* a-SiO2 (4.1 OH/nm²), reaction O-H* + Hf(NMe2)4 → O-Hf(NMe2)3* + HNMe2 (Hf(NMe2)4 = tetrakis(dimethylamido)hafnium) at a full inhibitor layer of butanoic acid (bound by nPrCOOH + OH* → C4H7O2* + H2O; 3.4 per nm²), 1.45 nm² cell: rev-vdW-DF2//r2SCAN+rVV10 (remark: not checked against measurements; an unconfirmed saddle; one patch of a glass that a learned potential made; the slab has a lower form) energy of the transition state with respect to the separated reactants 0.65 eV, activation energy from the adsorbed state 1.40 eV
* an isolated pair of neutral Br and Cd atoms, lowest electronic state found, relative to the separate atoms: scalar-relativistic CCSD(T) (remark: not checked against measurements) V(r = 0.45 Å) 3427.0 eV, V(r = 0.5 Å) 2458.0 eV, V(r = 0.6 Å) 1376.7 eV, V(r = 0.7 Å) 829.6 eV, V(r = 0.8 Å) 510.8 eV, V(r = 0.9 Å) 312.2 eV
* NH3* + O* → NH2* + OH* step on the (100) surface of CoSi with mixed Co/Si termination: r2SCAN+rVV10//rev-vdW-DF2 (remark: the same calculation in rev-vdW-DF2 missed its lab check; the energy of spin polarization is rev-vdW-DF2's; a lower minimum lies just before the saddle; the slab's lower magnetic state isn't used) activation energy Ea (reference: reactants adsorbed separately) 0.86 eV
* bond scission in Ta(NH2)F* to give TaF* and NH2* on the N-terminated ε-TaN(10-11) slab: r2SCAN+rVV10//rev-vdW-DF2 (remark: the same calculation in rev-vdW-DF2 missed its lab check) forward activation barrier from the adsorbed reactant 0.70 eV
* the reaction RhF* + H* → Rh* + HF* on Rh(111): RPBE//rev-vdW-DF2 (remark: this method puts whole depositions too far uphill) reaction energy for separately adsorbed reactants and products 0.68 eV
* parallel-aligned MoS2 bilayer with the top layer shifted halfway from AbA BcB to AbA CaC stacking, at -1% biaxial strain, sites lettered from the bottom, anions in capitals: optB86b-vdW (remark: not checked against measurements; sensitive to the choice of valence shells) energy relative to AbA BcB stacking 14.78 meV per unit cell, vdW gap d_vdW (atomic plane to atomic plane) 3.171 Å
* Ta (tantalum) (#229), Si_i migration: RPBE on r2SCAN geometries (remark: not checked against measurements; activation energies built on it missed their lab check) migration barrier in all three dimensions 0.44 eV
* freestanding Hf0.5Zr0.5O2 membrane with (112) faces and 8 cation layers, derived from the tetragonal P42/nmc polymorph, indexed on a 3.6 × 3.6 × 5.2 Å cell, Hf and Zr in alternate planes, with 3 HCl taken up on each face per 37 Å² cell: one-shot HSE06 on r2SCAN+rVV10 orbitals and geometries (remark: not checked against measurements; it may have no barrier to the lower form; sensitive to the arrangement of H; only metastable; the k-mesh can miss a band edge) electron affinity (EA) based on the bulk conduction band edge, averaged over the top and bottom surfaces 3.81 eV
* Al(acac)* → Al* + acac* on the Ir(111) surface, acac: acetylacetonate: rev-vdW-DF2 (remark: DFT didn't follow the whole path) r(Al···O) of the scissile bond in the transition structure 2.67 Å, modulus of the imaginary harmonic frequency of the transition structure on a rigid slab 114 1/cm, net atomic Bader charges summed over the adsorbate in the transition state 0.58 e, ZPVE correction to the forward barrier height -0.07 eV
* a free-standing (011) film of 8 cation layers cut from polar orthorhombic (Pca21) HfO2, polar axis c, with 3 H2O taken up on each face and 1 × (H⁺ taken off on the positive face and H⁺ added on the negative face) per 37 Å² cell: r2SCAN+rVV10 (remark: not checked against measurements; rough, as the bare film leaves this phase) ΔE_ads per cell for H2O on the clean film (negative for exothermic adsorption) -8.761 eV
* second intermediate along the pathway by which HF breaks the Si–Ge bond of SiH2(OH)-Ge(GeH3)3 (a cluster representing SiGe) in water, 3 further explicit waters, etchant at 1 mol/L, associative path; at this point: with the bond broken and a new group on the center: ωB97M-V/SMD//B3LYP-D4 partial charge on the central Si from IAO population analysis 1.44 e, IAO partial charge of the leaving germanium atom -0.45 e, Wiberg bond index of the newly formed Si–F bond 0.61
* non-crystalline In-Ga oxide of metal composition In:Ga = 3:1, O atom (of those within 4 Å) whose 1s level changes most at an O vacancy holding one H (charge +1): r2SCAN ΔSCF (remark: not checked against measurements; a learned potential made the glass; some sites include a lasting rearrangement of the glass) 1σ scatter in ΔEB(O 1s) over 12 sites 0.33 eV
* CHNH* dissociation into CH* and NH* on Co(0001): harmonic transition-state theory on optB88-vdW//rev-vdW-DF2 (remark: the same calculation in rev-vdW-DF2 missed its lab check on barriers; the saddle has no imaginary mode on a rigid slab) log10(kf/s⁻¹) at 200 °C 5.0, log10(kf/s⁻¹) at 300 °C 6.4, log10(kf/s⁻¹) at 400 °C 7.4, log10 kb (s⁻¹ per site, unit coverages) at 300 °C 1.8
* gaseous GeMe3(vinyl), name: trimethyl(vinyl)germane: B2GP-PLYP-D3(BJ)//ωB97X-D3(BJ) (remark: not checked against measurements) vertical ionization energy 9.63 eV, adiabatic IP 8.98 eV
* tetragonal lead titanate (#99), point defect Cr_Ti: DFT-HSE06 (remark: a further charge may be stable; this method missed its lab check) highest stable charge state 1 e, lowest value of q among the stable charge states -1 e
* β-Si3N4 (P63/m), C on Si's site, neutral, 1e20 defects/cm³, averaged over directions: PBEsol (partly with r2SCAN force constants) + T-matrix and Boltzmann transport (remark: the same calculation in r2SCAN missed its lab check; this method makes the pure crystal's conductivity far too high; a defect's relative effect may be much too large) κL reduction at room temperature 22 %
* IF5 on the hydroxylated (0001) face of alpha-phase Al2O3 bearing 15.3 bridging OH nm⁻², coverage 0.73 per nm², intact: rev-vdW-DF2//r2SCAN+rVV10 (remark: not checked against measurements) adsorption energy (negative if bound) -1.34 eV
* aqueous conversion of [LaCl(OH)(H2O)7]⁺ (capped square antiprismatic, singlet) to [LaCl(OH)(H2O)6]⁺ (dodecahedral, singlet), balanced by liquid water: ωB97M-V/SMD//B3LYP-D4 with no outer waters (remark: not checked against measurements) standard Gibbs free energy change at 25 °C -8.7 kJ/mol
* a free-standing (112) film of 8 cation layers cut from tetragonal (P42/nmc) ZrO2, indexed on a 3.6 × 3.6 × 5.2 Å cell, with 1 H2O taken up on each face per 37 Å² cell: r2SCAN on r2SCAN+rVV10 geometries (remark: the same calculation in r2SCAN+rVV10 missed its lab check; it may have no barrier to the lower form; only metastable) surface energy per unit area (mean of both faces, relative to the crystal and free H2O at 0 K) 0.7 J m⁻², ΔE per adsorbed H2O with respect to the clean film (negative when adsorption is favored) -2.341 eV
* bare rutile TiO2(110), ordered monolayer of the thiol C4H10S (R-SH → RS* + H*, R = butyl, H* on a surface anion), 3.49 molecules per nm², 2 per cell: rev-vdW-DF2 (remark: sensitive to the slab's thickness; protons moved, so the layer isn't quite the equation's product) number of gauche defects in the chains 0 per cell, number of adsorbate–surface bonds averaged over the molecules 1 per molecule, average distance from the adsorbate's S to the surface Ti atoms it is bonded to 2.59 Å
* the reaction CH3NH2* → CH3NH* + H* on Si-terminated HfSi(210) (axes b < c < a): rev-vdW-DF2 (remark: not checked against measurements) reaction energy for separately adsorbed reactants and products 0.37 eV
* gaseous TiF2(NH3)⁻, doublet, anion of: amminedifluorotitanium: ωB97M-V//ωB97X-D3(BJ) (remark: spin-contaminated) Eel(quartet) − Eel(doublet) 0.20 eV
* gaseous C4H2F5 (SMILES FC1[CH]C(F)(F)C1(F)F): ωB97M-V//ωB97X-D3(BJ) (remark: not checked against measurements) EA (adiabatic) 2.69 eV
* a-In–Ga–Zn–O with cation ratio In:Ga:Zn = 10:1:1, O atom (bonded to 2 In and 1 Ga; 2.55 Å from the defect) at an O vacancy (charge +2; the missing O was bonded to 2 In, 1 Ga and 1 Zn; nearest metals Zn at 1.9 Å, In at 2.3 Å, In at 2.5 Å, Ga at 2.5 Å and Ga at 3.6 Å): HSE06 on r2SCAN geometries (remark: such values missed their lab check; a learned potential made the glass) ¹⁷O quadrupole coupling C_Q (eQV_zz/h) 5.33 MHz
* ZnInGaO4 (R3m), As on In's site, ordered model, charge +2, no free-carrier scattering, averaged over directions: HSE06 (partly with r2SCAN force constants) + T-matrix and Boltzmann transport (remark: the same calculation in r2SCAN missed its lab check on dopants that give free carriers; the defect's scattering is probably a little low; the real, disordered material conducts heat much less well) critical defect density nc for a 10% loss of lattice thermal conductivity (LTC) at room temperature 6e+19 cm⁻³
* gas-phase reaction Sr(OEt)2 → Sr(OEt) + OEt: CCSD(T)//PBE0-D3(BJ) (remark: not checked against measurements) DH_298 (bond dissociation enthalpy) 384.7 kJ/mol
* CH2C(ads) → CHC(ads) + H(ads) on Si-terminated NbSi2(10-12): rev-vdW-DF2 (remark: not checked against measurements) reaction energy for separately adsorbed reactants and products -0.15 eV
* Al(CH3)Cl* dissociation into AlCl* and CH3* on Mo(321): RPBE//rev-vdW-DF2 forward activation barrier from the adsorbed reactant 0.21 eV
* cyclo[CH2CH2CH2CHCH] adsorbed on Si-terminated Mo3Si(110): detailed balance with unit sticking on rev-vdW-DF2 (remark: this method missed its lab check on binding energies) log10 k_des(200 °C) in s⁻¹ 9.3, log10 k_des(300 °C) in s⁻¹ 10.8, log10 k_des(400 °C) in s⁻¹ 11.8
* removal of one fluorine atom from an isolated WOF molecule to leave WO: CCSD(T)//ωB97X-D3(BJ) (remark: not checked against measurements; a ground state's spin is unsure) ΔE_diss(0 K) 5.73 eV
* the gas-phase dissociative ionization e⁻ + SnCl2(OH2) → SnCl(OH2)⁺ + Cl + 2 e⁻: CCSD(T)//ωB97X-D3(BJ) (remark: not checked against measurements) thermochemical threshold at 0 K 10.44 eV
* gas-phase dissociation SnCl2(OMe)⁺ → SnCl(OMe)⁺ + Cl: ωB97M-V//ωB97X-D3(BJ) (remark: not checked against measurements) fragmentation energy at 0 K 2.76 eV